intermetallic Ni<sub>3</sub>Au<sub>3</sub>Sn<sub>2</sub> (space group Pm), biaxially strained by +1.6% in the (001) plane by DFT-LDA (remark: doubtful: the cells may differ in a second way, such as a distortion that only some of them made, so their differences needn't come from the stated change) → electronic density of states near the Fermi level (within about 0.2 eV) 0.532 states/eV per atom
intermetallic Nb<sub>2</sub>V<sub>3</sub>Mo<sub>2</sub> (space group R-3m) by HSE12s (remark: doubtful: this method may have relaxed the cell to another structure than the given one) → electronic density of states near the Fermi level (within about 0.2 eV) 0.890 states/eV per atom
intermetallic CoCu<sub>2</sub>Al<sub>2</sub> (space group I4/mmm) by GGA-PBEsol → electronic density of states near the Fermi level (within about 0.2 eV) 0.925 states/eV per atom, spin polarization ratio near the Fermi energy -59.59 %, max. atomic spin moment m<sub>s</sub> 1.575 μ_B
intermetallic VPdGa (space group P6<sub>3</sub>/mmc) by DFT-LDA (remark: not the ground state; doubtful) → electronic density of states near the Fermi level (within about 0.2 eV) 1.011 states/eV per atom